Computed values

Formula  System  Functional  Remark  Mean length of the stretching bonds [Å]
OH-terminated α-cristobalite SiO₂(101) with 4.9 single Si-OH groups per nm²  band of the Hf-O stretch of O bonded to C and Hf (mixed with the bend of OH bonded to Hf and Si; one mode per cell) at the reacting site after the step O-HfCl3* + MeOH → O-HfCl2(OMe)* + HCl (earlier: HfCl4 binds at O-H and loses Cl as HCl), 1.6 nm² cell  GGA-PBEsol  the product may have lower forms  1.940